Calculated properties

At the r2SCAN level, Mn3Ir [P63/mmc] shows a mean Bader charge (Mn) of 0.53 e and a mean Bader charge (Ir) of -1.59 e.
According to r2SCAN+U+rVV10, RbMgMnCl6 [C2] has a volume of 28.0 Å³ per atom.
According to r2SCAN+rVV10, C13H9ClO4 [P2_1, No. 4] has a nearest neighbours (C–H) of 1.08 Å, a nearest neighbours (C–O) of 1.21 Å, a nearest neighbours (C–C) of 1.35 Å and a nearest neighbours (C–Cl) of 1.70 Å.
At the r2SCAN shifted to the HSE06 gap level, K3YTa2O8 [P-3m1, No. 164] shows a refractive index at long wavelengths of 1.75, an electronic permittivity of 3.05, a refractive index at 589 nm of 1.77, a birefringence at long wavelengths of 0.065, a birefringence at 589 nm of 0.069 and a Abbe number of 44.
At the r2SCAN+rVV10 level, Al3S3I [Pnma, No. 62] shows an electrons per atom (filled shells, Al 3p) of 1.7, an electrons per atom (filled shells, S 3p) of 4.7, a band centre from the valence band top (filled shells, S 3p) of -4.02 eV, an electrons per atom (filled shells, I 5p) of 5.3 and a band centre from the valence band top (filled shells, I 5p) of -2.21 eV.
According to r2SCAN, YSF [Pnma] has an energy of formation of -3.32 eV per atom.
At the r2SCAN level, BaMnPoO6 [P312] shows a hole mass (in the ab plane) of 22 m_e and a hole mass (along c) of 17 m_e.
According to r2SCAN, Li4Sr3Ge2N6 [C2/m] has an electrons per atom (filled shells, Ge 4s) of 0.9, a band centre from the valence band top (filled shells, Ge 4s) of -9.52 eV, an electrons per atom (filled shells, Ge 4p) of 1.3, a band centre from the valence band top (filled shells, Ge 4p) of -3.48 eV, an electrons per atom (filled shells, N 2p) of 4.6 and a band centre from the valence band top (filled shells, N 2p) of -1.79 eV.
At the r2SCAN level, Ga2AlCrSe6 [C2/c, No. 15] shows an electrons per atom (filled shells, Se 4p) of 4.5 and a band centre from the valence band top (filled shells, Se 4p) of -2.90 eV.
According to r2SCAN, Pd4Zn3In2 [C2/m, No. 12] has an interband ε2 (3 eV) of 9.0 and an interband ε2 (5 eV) of 7.2.
At the r2SCAN level, Sc5Co4Ni [P4/mmm, No. 123] shows a unscreened plasma energy of free electrons of 4.42 eV, a least unscreened plasma energy over polarisations of 4.30 eV, a lowest plasmon of 13.59 eV, a sunlight absorbed by an opaque piece of 49 %, a daylight through a 10 nm film of 30 % and a width of hyperbolic range of 0.00 eV.
At the r2SCAN level, MgB2O(OH)6 [P42/n] shows a mean electron mass of 0.55 electron masses.
According to r2SCAN, La3Pt2Ga3 [Cmcm, No. 63] has a permittivity at 633 nm (ε1) of -7.4 and a permittivity at 633 nm (ε2) of 13.
At the r2SCAN level, Mn2CoRu [Imm2, No. 44] shows a bulk modulus of 156 GPa.
According to r2SCAN, GdYRh2Ga [Imm2, No. 44] has a plasma frequency of 3.16 eV, a rms Fermi velocity of 3.99 ×10⁵ m/s, a resistivity times mean free path of 22.0 ×10⁻¹⁶ Ω m², a lowest plasma frequency of 2.19 eV, a highest plasma frequency of 4.28 eV and a resistivity times mean free path along best axis of 13.9 ×10⁻¹⁶ Ω m².
At the r2SCAN+rVV10 level, PdGeTe3 [C2/m, No. 12] shows a nearest neighbours (Ge–Te) of 2.59 Å and a nearest neighbours (Pd–Te) of 2.62 Å.
At the r2SCAN+rVV10 level, Pb2PdBr6 [P2_1/c, No. 14] shows an elastic constant (C46) of 2.6 GPa.
According to r2SCAN, LaPt2Au3 [Imm2, No. 44] has an absorption of a small sphere in water (400 to 700 nm) of 13 μm²/μm³ and an absorption of a small sphere in water (700 to 1350 nm) of 3.3 μm²/μm³.
According to r2SCAN, ditungsten carbide [Pnnm, No. 58] has a permittivity at 633 nm (ε1) of -4.8 and a permittivity at 633 nm (ε2) of 21.
According to r2SCAN, CaHfNi4Si4 [P4/mmm, No. 123] has a field gradient Vzz (Ca) of -0.44 ×10²¹ V/m², a field gradient's asymmetry (Ca) of 0.00, a quadrupole coupling size (Ca) of 0.430 MHz, a highest NQR line (Ca) of 0.092 MHz, a field gradient Vzz (Hf) of -3.14 ×10²¹ V/m² and a field gradient's asymmetry (Hf) of 0.00.
At the r2SCAN+rVV10 level, C2H5N4O3PZn [C2/c] shows an electrons per atom (filled shells, Zn 3d) of 9.9, a band centre from the valence band top (filled shells, Zn 3d) of -4.25 eV, an electrons per atom (filled shells, C 2p) of 2.0, a band centre from the valence band top (filled shells, C 2p) of -5.60 eV, an electrons per atom (filled shells, P 3p) of 1.4 and a band centre from the valence band top (filled shells, P 3p) of -5.49 eV.
According to r2SCAN, WCrP2 [Imm2, No. 44] has a Neel temperature of 777 K, a mean field temperature of 1230 K, a Curie Weiss temperature of 938 K, a magnon bandwidth of 692 meV, a fastest magnon speed of 43 km/s and a slowest magnon speed of 32 km/s.
According to r2SCAN+rVV10, Sr(SeH)I [P63mc] has a mean Bader basin volume (Sr) of 21.1 Å³, a mean Bader basin volume (H) of 7.6 Å³, a mean Bader basin volume (Se) of 39.3 Å³ and a mean Bader basin volume (I) of 55.0 Å³.
At the r2SCAN+rVV10 level, K2MgZn2Se4 [C2/m, No. 12] shows an elastic constant (C44) of 15.6 GPa, an elastic constant (C55) of 17.2 GPa, an elastic constant (C66) of 19.2 GPa, an elastic constant (C15) of -3.4 GPa, an elastic constant (C25) of 2.5 GPa and an elastic constant (C35) of 0.2 GPa.